Simulation summary

[RPBE//rev-vdW-DF2] reaction SiH3CH3* → CH3* + SiH3* on Ni/Si-terminated NiSi(111) precovered with 1.9 (EtCp) per nm², A = 1.54 nm² (remark: only an estimate, as no saddle converged; the reactant is unbound in this method, so this means little): activation barrier from the adsorbed reactant = 1.08 eV